| crystal | symmetry | system | functional | remark | result |
|---|---|---|---|---|---|
| La4YAu5(110) | P4/mmm, tetragonal | 5.2 Å thick film | r²SCAN | - | mean distance to the nearest neighbour 2.981 Å; distance between the film's outermost nuclei 2.841 Å; shortest distance between two atoms 2.843 Å |
| Ti3Se4 | P6_3/m, hexagonal | yttrium replacing titanium (YTi), sublattice concentration 1/12 | PET-MAD-S 1.6 (machine-learned potential) | - | substitution energy -0.9 eV |
| CaIrGa4 | Pmma, orthorhombic | - | GGA-PBEsol | without LO-TO splitting | top optical phonon 330 cm⁻¹ |
| CaCuIn2 | Cmcm | (010) surface, 10.6 Å film | HSE | - | calculated band gap 0.0 eV |